Calculated properties

At the r²SCAN with semicore states level, a Zn atom (bonded to 4 O at 1.88 to 2.00 Å) in low-density amorphous structure of InGaZnO₄ at 5.24 grams per cubic centimetre (defect-free, quenched sample 1) (remark: such values missed their lab check; a learned potential made the glass) shows a nuclear quadrupole coupling constant C_Q of ⁶⁷Zn of -15.1 MHz.